DFT results

At the DFT-r2SCAN level, CsBiF4 (space group Cmcm) shows an electron mass (along a) of 0.24 m_e and an electron mass (along c) of 9.3 m_e. According to r²SCAN+rVV10, Ba3Al2As4 (space group C2/c) has an electron mass (along b) of 0.71 m_e, an electron mass (at 3° from c) of 0.78 m_e and an electron mass (at 3° from the normal to the bc plane) of 1.8 m_e. At the r²SCAN+rVV10 level, C8H14N4O (space group P-1) shows an electron mass (at 18° from [1−10]) of 3.4 m_e and an electron mass (at 15° from [101]) of 4.8 m_e. According to r²SCAN+rVV10, C2H9Cl2N5 (space group P21/c) has an electron mass (at 3° from a) of 2.2 m_e, an electron mass (along b) of 2.8 m_e and an electron mass (at 3° from the normal to the ab plane) of 6.0 m_e.